Computed values

Task: estimate the r²SCAN+rVV10 result for La,W co-doped antipolar orthorhombic Pbca HfO2 with 6.25% La and 3.12% W on the cation sites (σ = 0, single SQS configuration, Hf29La2WO64) (remark: not checked against measurements).
Answer: shortest edge of the pseudocubic cell 5.033 Å, middle edge of the pseudocubic cell 5.085 Å and longest edge of the pseudocubic cell 5.244 Å

Q: What does HSE06 on r²SCAN geometries give for a Zn atom (bonded to 4 O; to 5 O without the defect; 2.74 Å from the defect) at an O vacancy (charge +2; the missing O was bonded to 2 In, 1 Ga and 1 Zn; nearest metals Ga at 2.3 Å, In at 2.3 Å, In at 2.5 Å, Zn at 2.7 Å and In at 3.6 Å) in amorphous In-Ga-Zn-O (In:Ga:Zn = 4:1:1) (remark: such values missed their lab check; a learned potential made the glass; includes a lasting rearrangement of the glass)?
A: The quadrupole coupling C_Q of ⁶⁷Zn is 26.8 MHz.

Task: estimate the r²SCAN+rVV10 on rescaled PBEsol geometries result for the step along [010] on the (100) surface of Mo (Im-3m) (unreconstructed, one layer high, from the vicinal (501) surface with terraces 7.8 Å wide) (remark: such dipoles came out smaller than the few measured ones).
Answer: step dipole moment per period (positive if it lowers the work function) 0.011 D

Task: estimate the LAK on r²SCAN geometries result for an O atom (neighbours Ga at 1.98 Å (which has 4 O), Zn at 2.05 Å (4 O), In at 2.16 Å (5 O), In at 2.18 Å (5 O); 2.38 Å from the defect) at an O vacancy holding one H (charge +1; as H on metal; the missing O was bonded to 1 In, 1 Ga and 2 Zn; nearest metals Ga at 1.8 Å, Zn at 2.0 Å, In at 2.1 Å, Zn at 2.7 Å and Zn at 3.0 Å) in amorphous In-Ga-Zn-O (In:Ga:Zn = 5:1:6) (remark: such values missed their lab check; a learned potential made the glass).
Answer: quadrupole coupling C_Q of ¹⁷O -1.59 MHz and field-gradient asymmetry η 0.67

Q: What does CCSD(T)//ωB97X-D3(BJ) give for Br atom elimination from SbHBr upon gas-phase electron capture to leave the SbH⁻ anion (remark: not checked against measurements)?
A: The thermochemical threshold energy at 0 K is 1.31 eV.

Q: What does ωB97X-D3(BJ) give for gaseous Ru(PF3)2⁻ (doublet, anion of: bis(trifluorophosphine)ruthenium)?
A: The Hirshfeld charge on the Ru atom is -0.10 e, the Hirshfeld charge on each trifluorophosphine ligand is -0.45 e, the Hirshfeld spin population on the Ru atom is 1.00 and the Hirshfeld spin population on each trifluorophosphine ligand is 0.00.

Q: What does DFT-HSE06 give for Mo at an interstitial site (Mo_i) in 4H-carborundum (ground-state structure at each charge state q) (remark: not checked against measurements)?
A: The change in formation energy at a hydrostatic volume change of -1.5% (charge +1, Fermi level at the valence band top) is 318 meV, the change in formation energy at a hydrostatic volume change of +1.5% (charge +1, Fermi level at the valence band top) is -305 meV, the change in formation energy at -2% biaxial strain in the (001) plane (charge +1, Fermi level at the valence band top) is 1035 meV, the change in formation energy at +2% biaxial strain in the (001) plane (charge +1, Fermi level at the valence band top) is -807 meV, the change in formation energy at -1% strain under uniaxial stress along [100] in the most favourable orientation (charge +1, Fermi level at the valence band top) is 252 meV and the change in formation energy at +1% strain under uniaxial stress along [100] in the most favourable orientation (charge +1, Fermi level at the valence band top) is -147 meV.

Q: What does r²SCAN+rVV10 give for aluminum-doped tetragonal HfO2 (space group P42/nmc) with Al on 12.5% of its cation sites and compensating vacancies on 3.12% of its O sites (-2% biaxial strain relative to the polar phase's (111) plane, lowest-energy orientation for this phase, one Hf28Al4O62 SQS cell) (remark: the tetragonal cell is distorted, and is tetragonal only on average)?
A: The mean Born effective charge of Al is 3.13 e, the mean Born effective charge of Hf is 5.10 e and the mean Born effective charge of O is -2.51 e.

Q: What does transition-state theory on optB88-vdW//r²SCAN+rVV10 give for isopropoxodimethylaluminium adsorbed on amorphous Al2O3 surface with an OH density of 7.2 nm⁻² (A = 1.11 nm², P = 10 Pa) (remark: not checked against measurements; includes a surface proton's move; one patch of a glass that a learned potential made; the slab has a lower form)?
A: The log10 of the equilibrium fractional coverage by the intact molecule, ignoring reactions (250 °C) is 0.0.

Task: estimate the r²SCAN + harmonic transition-state theory result for a threefold-coordinated Ga with a dangling bond, bonded to two As and one O, near the interface of Al2O3 on the cation-terminated In0.5Ga0.5As(001) surface (0.5 Å into the In0.5Ga0.5As from interface 2, the lower cation-terminated (001) face of In0.5Ga0.5As against Al2O3, total charge 0, reaction: Ga-H + H2O → Ga-OH + H2) (remark: one path at one site in one model; an end point may not be fully relaxed; more than one step, with one saddle converged; only H's modes are counted, with one too many at the saddle; no tunnelling; not checked against measurements).
Answer: kinetic isotope effect on the forward rate, hydrogen over deuterium (at 125 °C) 1.3 and kinetic isotope effect on the forward rate, hydrogen over deuterium (at 400 °C) 1.0

Task: estimate the r²SCAN-D4//PBE0-D3(BJ) result for the gas-phase reaction IrCp(chd) + H2 → IrH(chd) + CpH (chd: 1,3-cyclohexadiene) (remark: not checked against measurements).
Answer: reaction enthalpy at 298 K 235.4 kJ/mol

Q: What does rev-vdW-DF2 on r²SCAN+rVV10 geometries give for Pd adatom on free-standing 1H-WSe2 monolayer with a WSe_6 vacancy, one W removed with all six nearest Se (remark: the same calculation in r2SCAN+rVV10 missed its lab check; the empty opening is metastable)?
A: The binding energy (at its deepest site, against the free atom, positive if bound) is 4.96 eV, the energy relative to the free atom (at the transition state for passing through) is -4.85 eV, the energy relative to an adatom on the pristine sheet (at its deepest site) is -3.00 eV and the energy relative to an adatom on the pristine sheet (at the transition state for passing through) is -2.90 eV.

Q: What does DFT-HSE06 give for the Σ13 (510)[001] symmetric tilt grain boundary in rock-salt MgO (remark: not checked against measurements)?
A: The work of separation is 0.97 J/m².

Q: What does scalar-relativistic r²SCAN give for the isolated neutral Al–Se diatomic system (minimum-energy electronic state among those found)?
A: The energy of the next electron configuration found above the lowest (0.7 Å apart) is 0.97 eV.

Task: estimate the RPBE at r²SCAN's lattice result for a P–vacancy defect pair (P_Si–V_Hf) in hafnon (hafnium(IV) silicate) (C1 geometry, q = -1) (remark: further local modes may be missing).
Answer: mean distance from P to 4 O neighbours (for the defect's P) 1.553 Å and bond length O-O (at the defect) 1.500 Å

Task: estimate the DFT-HSE06 result for O vacancy near the amorphous ZrO2/amorphous Al2O3 interface (at a depth of 0.3 Å in amorphous Al2O3 from interface 2, with 1 Al and 2 Zr nearest neighbors, E_F = E_VBM of a-ZrO2, relative to molecular O2) (remark: one site in one model; the defect moves or rebonds away from this site; not converged with the cell's size; a lower structure may be missing; not checked against measurements).
Answer: formation energy (charge +2) -3.10 eV

Q: What does HSE06 on r²SCAN+rVV10 geometries give for cubic rocksalt (B1) GaN with magnesium and zirconium substituting 4.17% and 4.17% of the cations, respectively (σ = 0, single SQS configuration, Ga44Mg2Zr2N48) (remark: this method missed its lab check)?
A: The theoretical band gap (counting any defect levels) is 2.02 eV.

Task: estimate the DFT-r2SCAN result for nickel at the coincidence-lattice interface of rhodium (111) with the (0001) face of β-phase Si3N4 (substitutional at the Rh site under greatest compression, 1.56 nm² per solute, 25:3 supercell matching, rotation 30°, in-plane strain in Si3N4 of 2% and 2%) (remark: not checked against measurements; an idealized interface, with no sites tried inside the Si3N4).
Answer: segregation energy from a substitutional site in bulk Rh (negative if bound) -0.26 eV

Task: estimate the rev-vdW-DF2 result for a 5-layer stack of MoS2 in AbA CaC AbA BaB AcA stacking (sites lettered from the bottom, anions in capitals) (remark: not checked against measurements).
Answer: spacing between the facing atomic planes of layers 1 and 2 (from the bottom) 3.019 Å, spacing between the facing atomic planes of layers 2 and 3 (from the bottom) 3.018 Å, spacing between the facing atomic planes of layers 3 and 4 (from the bottom) 3.041 Å and spacing between the facing atomic planes of layers 4 and 5 (from the bottom) 3.019 Å

Task: estimate the HSE06-D3//r²SCAN+rVV10 result for F2 adsorbed on dried amorphous SiO2, with strained, exposed Si and 1.4 free OH per nm² (coverage 0.69 per nm², intact) (remark: the same calculation in r2SCAN+rVV10 missed its lab check; one small patch, and a learned potential made the glass; the surface is metastable, as it has a lower form; at best metastable, as a reacted form is lower in r2SCAN+rVV10).
Answer: adsorption energy (negative if bound) -0.11 eV

Task: estimate the rev-vdW-DF2 result for an adlayer of Cp on W(110) (1.14 nm² cell) (remark: not checked against measurements; lies above a mixture of thinner and denser layers in rev-vdW-DF2).
Answer: mean formation energy per adsorbate (2.6 per nm², against CH4(g) and H2(g)) 3.58 eV

Task: estimate the r²SCAN+rVV10//rev-vdW-DF2 result for Rh(111) with an adlayer of Cl atoms (cell cross-section 1.01 nm^2) (remark: the slab's lower magnetic state isn't used).
Answer: mean formation energy per adsorbate (8.9 per nm², against Cl2(g)) -2.01 eV, mean formation energy per adsorbate (10.9 per nm², against Cl2(g)) -1.71 eV and mean formation energy per adsorbate (11.9 per nm², against Cl2(g)) -1.61 eV

Q: What does PBE0-D3(BJ)//ωB97X-D3(BJ) give for gaseous AsO2I (name: iododioxoarsenic) (remark: not checked against measurements)?
A: The vertical ionization energy is 10.81 eV, the adiabatic ionization energy is 10.71 eV and the adiabatic electron affinity is 3.10 eV.

Q: What does HSE06 on r²SCAN+rVV10 geometries give for layered hexagonal (held flat) GaN with Sr on 8.33% of the cation sites and Zr on 8.33% of the cation sites (stress-free, one quasi-random Ga40Sr4Zr4N48 cell) (remark: this method missed its lab check)?
A: The theoretical band gap (counting any defect levels) is 2.22 eV.

Q: What does rev-vdW-DF2 give for gaseous Hf2(hmds)2(NMe2)4Cl2 (from the crystal with space group C2/c, 2 formula units per primitive cell)?
A: The dipole moment is 0.00 D, the mean Hf-Cl bond length is 2.642 Å and the mean Hf-N bond length is 2.040 Å.

Task: estimate the DFT-HSE06 result for interstitial Ru in α-As2Te3 (C2/m) (remark: a lower state may be missing; spin-orbit coupling matters here, and is left out; less sure for a partly filled d or f shell; this method missed its lab check).
Answer: transition level above valence band (+2/0) 0.42 eV and transition level below conduction band (+2/0) 0.34 eV

Q: What does r²SCAN+rVV10 give for the reaction MeSO3H → O3SMe* + H* (by O-H scission; MeSO3H = methanesulfonic acid) on bare Cu(111) (0.88 nm² cell)?
A: The Bader charge of the reacting Cu atom at the transition state is -0.02 e, the Bader charge of the reacting O atom at the transition state is -1.29 e and the Bader charge of the reacting H atom at the transition state is 0.23 e.

Task: estimate the RPBE//r²SCAN+rVV10 result for the reaction SiH4(g) + Cl* → SiH3* + HCl(g) (exchange with a surface group; the two bonds swap partners) at a surface Ge atom next to Ge on (2×1) phase of Cl-covered Si(001) (periodic surface cell, 2.36 nm²) (remark: not checked against measurements; other bonds change too).
Answer: reaction energy (from the separated reactants to the separated products) 0.32 eV and reaction energy (from the separated reactants to the adsorbed products, before desorption) 1.21 eV

Q: What does one-shot HSE06 on r²SCAN+rVV10 orbitals and geometries give for a free-standing (10-10) film of 6 cation layers cut from wurtzite (P63mc) ZnO (2×1 cell, with 3 HF taken up on each face per 34 Å² cell) (remark: this method missed its lab check; sensitive to the arrangement of H; the k-mesh can miss a band edge)?
A: The ionisation energy (from the bulk band edge, mean of both faces) is 7.47 eV.

Task: estimate the r²SCAN with semicore states result for a Ga atom (bonded to 4 O at 1.80 to 1.89 Å) in reduced-density amorphous InGaZnO4 (ρ = 4.75 g cm⁻³) (melt-quench model no. 6, without defects) (remark: such values missed their lab check; a learned potential made the glass).
Answer: quadrupole coupling C_Q of ⁷¹Ga -23.2 MHz

Q: What does B2GP-PLYP-D3(BJ)//ωB97X-D3(BJ) give for the gas-phase dissociative ionization e⁻ + NbO2(OH) → NbO2⁺ + OH + 2 e⁻ (remark: not checked against measurements)?
A: The thermochemical threshold energy at 0 K is 12.61 eV.

Task: estimate the transition-state theory on r²SCAN+rVV10 result for the reaction hexyne → C6H9* + H* (by C-H scission; hexyne = 3-hexyne) on bare C54 TiSi2(001) surface (A = 1.57 nm², P = 10 Pa) (remark: this method missed its lab check on sticking probabilities; the slab has a lower form).
Answer: log10 of the reverse rate constant in s⁻¹ (250 °C) 9.9 and log10 of the reaction probability per collision (250 °C) 0.0